Simulation summary

Q: What does ωB97M-V//ωB97X-D3(BJ) give for the gas-phase dissociation Zn(OSiMe3)2⁺ → Zn(OSiMe3) + OSiMe3⁺ (rearranged) (remark: not checked against measurements)?
A: The fragmentation energy at 0 K is 1.40 eV.

Q: What does ωB97M-V//ωB97X-D3(BJ) give for the gas-phase dissociation SiH3Me⁺ → SiH3 + CH3⁺ (remark: not checked against measurements)?
A: The fragmentation energy at 0 K is 3.13 eV.

Task: estimate the ωB97M-V//ωB97X-D3(BJ) result for the gas-phase dissociation Nb(O)Me⁻ → NbMe⁻ + O (remark: not checked against measurements; a ground state's spin is unsure).
Answer: fragmentation energy at 0 K 7.79 eV

Task: estimate the ωB97M-V//ωB97X-D3(BJ) result for the gas-phase dissociation AlMe3(NCMe)⁻ → AlMe2(NCMe) + CH3⁻ (NCMe: acetonitrile) (remark: not checked against measurements).
Answer: fragmentation energy at 0 K 3.58 eV

Q: What does ωB97M-V//ωB97X-D3(BJ) give for the gas-phase dissociation Al(nPr)Cl2⁻ → AlCl2 + nPr⁻ (remark: not checked against measurements)?
A: The fragmentation energy at 0 K is 4.26 eV.

Task: estimate the ωB97M-V//ωB97X-D3(BJ) result for TaO(OH)2⁻(g) → TaO(OH)⁻(g) + OH(g) (remark: not checked against measurements).
Answer: fragmentation energy at 0 K 5.47 eV

Q: What does ωB97M-V//ωB97X-D3(BJ) give for the gas-phase dissociation AuMe(CO)⁻ → AuMe⁻ + CO (remark: not checked against measurements)?
A: The fragmentation energy at 0 K is 0.98 eV.

Q: What does ωB97M-V//ωB97X-D3(BJ) give for the gas-phase dissociation WF5Cl⁻ → WF4Cl + F⁻ (remark: not checked against measurements)?
A: The fragmentation energy at 0 K is 4.76 eV.